First-principles data

NbMo in Pm-3m
functional: PBEsol
bulk modulus: 233 GPa

tantalum iridium telluride (TaIrTe4), isolated sheet
functional: r2SCAN
work function: 4.5 eV

HfAgSn in P-62m
functional: r2SCAN
density: 10.89 g/cm³
mean distance to the nearest neighbour: 2.816 Å
lattice constant a: 7.026 Å
lattice constant c: 4.335 Å
mean distance from the Hf site to its 15 nearest neighbours: 3.296 Å

Hf4CN3 in C2/m, ordered, space group C2/m, 42% unlike pairs
functional: r2SCAN
density: 13.60 g/cm³
mean distance to the nearest neighbour: 2.250 Å
lattice constant a: 10.17 Å
lattice constant b: 4.534 Å
lattice constant c: 9.095 Å
β of the conventional cell: 116.6 °

Au2Cu2In3Sn in Pmm2, under biaxial strain of -0.5% in the (001) plane
functional: SevenNet-0 (machine-learned potential)
energy relative to the unstrained cell: 0.136 meV/atom
mean in-plane stress, positive in tension: -0.220 GPa

μ-Nb6Co7 in R-3m
functional: PBEsol
lattice constant a: 4.808 Å
lattice constant c: 25.68 Å
density: 9.399 g/cm³
mean distance to the nearest neighbour: 2.502 Å
shortest distance from Nb to its first shell of neighbours: 2.613 Å
longest distance from Nb to its first shell of neighbours: 3.083 Å

Pt in Im-3m
functional: PBE
density: 20.51 g/cm³
mean distance to the nearest neighbour: 2.738 Å
lattice constant a: 3.161 Å
shortest distance from Pt to another atom: 2.738 Å
measured: Pt (native platinum, Fm-3m): density 21.45 g/cm³

Co2Pt3Si10 in I4/mmm
functional: SevenNet-l3i5 (machine-learned potential)
elastic constant C44: 26.20 GPa

palladium(II) selenide (PdSe) in P42/m, -1.2% [110] uniaxial strain
functional: PBEsol
density of states within about 0.4 eV of the Fermi level: 0.223 states/eV per atom
energy relative to the unstrained cell: 0.638 meV/atom
uniaxial stress, positive in tension: -0.804 GPa

Cd2HgF6 in P-3m1
functional: PBEsol
remark: doubtful
hole mass (harmonic mean over directions): 2.779 m_e

Sc5Al2P7 in C2/m, +2% biaxial strain in (010), no Poisson relaxation
functional: LAK
density of states within about 0.4 eV of the Fermi level: 0.080 states/eV per atom

Mn3Ru2Ge3 in Cmcm
functional: PBE
largest spin moment on one atom: 3.520 μB